crystal, space group, system, functional, remark, surface energy [J/m²]
intermetallic Ti₅Mo, "P1̄, No. 2", "(001) facet, 19.8 Å film", WC, doubtful: it includes the strain energy of another functional's geometry, 2.1